Calculated properties

Q: What does RPA@r²SCAN give for Li3N (space group Pm-3m)?
A: The ΔE_f is -0.44 eV per atom.
Measurements on Li3N (P6/mmm) find a formation enthalpy of -164.6 kJ/mol (298 K).

Q: What does r²SCAN+rVV10 give for V₂Ca₃O₇ (space group I4/mmm, #139) (remark: doubtful: it includes the strain energy of another functional's geometry)?
A: The ΔE_f is -3.13 eV per atom.

Q: What does N12 give for W₃TaSe₈ (space group P6̄m2, #187) (remark: doubtful: it includes the strain energy of another functional's geometry)?
A: The ΔE_f is -0.65 eV per atom.

Q: What does PBE+U give for WV₃P₄O₂₀ (space group P2, #3)?
A: The ΔE_f is -2.47 eV per atom.

Q: What does HSE06 give for Cs3VO4 (space group Imm2)?
A: The ΔE_f is -2.20 eV per atom.

Task: estimate the LDA result for SrB₂F₈ (space group P3̄m1, #164) (remark: doubtful: it includes the strain energy of another functional's geometry).
Answer: ΔE_f -3.41 eV per atom
When SrB2F8 (phase not stated) is measured, the formation enthalpy is -3.63 eV/atom (298 K).

Q: What does rVV10 give for NbSnPt2S8 (space group P2/m)?
A: The ΔE_f is -0.62 eV per atom.

Task: estimate the SevenNet-l3i5 (machine-learned potential) result for Zn₄CdSeTe₄ (space group Imm2, #44).
Answer: ΔE_f -0.52 eV per atom